DFT results

At the r2SCAN with independent particles and HSE06's gap, at 1030 nm level, lutetia [R-3c, No. 167] (gap: HSE06, wavelength: 1030, thickness: 500) shows a refractive index n at 1030 nm (below the direct band gap) of 1.96 and an optical birefringence at λ = 1030 nm (provided ħω is below the direct bandgap) of 0.045.